Calculated properties

compound & space group & experiment & functional & result \\
\hline
ZnSeO3·H2O & P21/c & - & r²SCAN and r²SCAN+rVV10 & clamped-ion dielectric permittivity ε(∞) 3.19; ionic dielectric constant 3.84; refractive index 1.78; birefringence Δn 0.142; R (below E$_{g}$) 0.079; high-frequency polarizability α$_{∞}$ 8.65 Å³ per formula unit \\
CdAu$_{2}$F$_{8}$ & #124 & - & r²SCAN & clamped-ion dielectric permittivity ε(∞) 2.68; ionic dielectric constant 2.03; refractive index 1.64; birefringence Δn 0.075; R (below E$_{g}$) 0.058; high-frequency polarizability α$_{∞}$ 14.6 Å³ per formula unit \\
joegoldsteinite (MnCr$_{2}$S$_{4}$) & - & - & r²SCAN and HSE06 & clamped-ion dielectric permittivity ε(∞) 7.38; ionic dielectric constant 2.67; refractive index 2.72; birefringence Δn 0.000; R (below E$_{g}$) 0.213; high-frequency polarizability α$_{∞}$ 20.9 Å³ per formula unit \\
GaWMoO$_{6}$ & #7 & - & HSE06 & clamped-ion dielectric permittivity ε(∞) 6.15; refractive index 2.48; birefringence Δn 0.128; R (below E$_{g}$) 0.181; high-frequency polarizability α$_{∞}$ 14.9 Å³ per formula unit \\
BaRuSbO$_{6}$ & #149 & - & HSE06 & clamped-ion dielectric permittivity ε(∞) 4.15; refractive index 2.04; birefringence Δn 0.357; R (below E$_{g}$) 0.117; high-frequency polarizability α$_{∞}$ 17.0 Å³ per formula unit \\
Ag5AuF8 & I-4 & - & HSE06 & clamped-ion dielectric permittivity ε(∞) 3.46; refractive index 1.86; birefringence Δn 0.139; R (below E$_{g}$) 0.090; high-frequency polarizability α$_{∞}$ 21.1 Å³ per formula unit \\
NH$_{4}$FePO$_{4}$·H$_{2}$O & #7 & - & HSE06 & clamped-ion dielectric permittivity ε(∞) 2.62; refractive index 1.62; birefringence Δn 0.050; R (below E$_{g}$) 0.056; high-frequency polarizability α$_{∞}$ 9.88 Å³ per formula unit \\
EuBi$_{2}$O$_{4}$Br & #123 & - & HSE06 & clamped-ion dielectric permittivity ε(∞) 5.23; refractive index 2.29; birefringence Δn 0.163; R (below E$_{g}$) 0.153; high-frequency polarizability α$_{∞}$ 19.9 Å³ per formula unit \\
B4C & Cm & B4C (R-3m): refractive index = 3.19 (at 18500 nm) & r²SCAN & clamped-ion dielectric permittivity ε(∞) 6.77; ionic dielectric constant 1.04; refractive index 2.60; birefringence Δn 0.040; R (below E$_{g}$) 0.198; high-frequency polarizability α$_{∞}$ 5.67 Å³ per formula unit \\
Li$_{14}$P$_{2}$O$_{3}$N$_{6}$ & #147 & - & r²SCAN & clamped-ion dielectric permittivity ε(∞) 3.46; ionic dielectric constant 4.87; refractive index 1.86; birefringence Δn 0.094; R (below E$_{g}$) 0.090; high-frequency polarizability α$_{∞}$ 23.5 Å³ per formula unit \\
RbI$_{3}$ & #62 & - & r²SCAN and r²SCAN+rVV10 & clamped-ion dielectric permittivity ε(∞) 4.52; ionic dielectric constant 3.56; refractive index 2.13; birefringence Δn 0.634; R (below E$_{g}$) 0.130; high-frequency polarizability α$_{∞}$ 22.1 Å³ per formula unit \\
Bi$_{2}$NiPtO$_{6}$ & #146 & - & r²SCAN+U and HSE06 & clamped-ion dielectric permittivity ε(∞) 6.58; ionic dielectric constant 26.5; refractive index 2.57; birefringence Δn 0.073; R (below E$_{g}$) 0.193; high-frequency polarizability α$_{∞}$ 19.5 Å³ per formula unit \\
CoMnCr2O6 & R3 & - & r²SCAN+U and HSE06 & clamped-ion dielectric permittivity ε(∞) 6.28; ionic dielectric constant 5.99; refractive index 2.51; birefringence Δn 0.003; R (below E$_{g}$) 0.184; high-frequency polarizability α$_{∞}$ 14.8 Å³ per formula unit \\
GdGaO$_{3}$ & #62 & - & PBEsol & clamped-ion dielectric permittivity ε(∞) 4.94; ionic dielectric constant 16.8; refractive index 2.22; birefringence Δn 0.032; R (below E$_{g}$) 0.144; high-frequency polarizability α$_{∞}$ 7.56 Å³ per formula unit \\
cobalt blue (CoAl$_{2}$O$_{4}$) & - & refractive index = 1.74 (298 K, blue light) & PBEsol+U & clamped-ion dielectric permittivity ε(∞) 3.72; ionic dielectric constant 5.57; refractive index 1.93; birefringence Δn 0.000; R (below E$_{g}$) 0.101; high-frequency polarizability α$_{∞}$ 7.56 Å³ per formula unit \\
Mg$_{14}$ZnNiO$_{16}$ & #123 & - & HSE06 & clamped-ion dielectric permittivity ε(∞) 3.17; refractive index 1.78; birefringence Δn 0.015; R (below E$_{g}$) 0.079; high-frequency polarizability α$_{∞}$ 29.8 Å³ per formula unit \\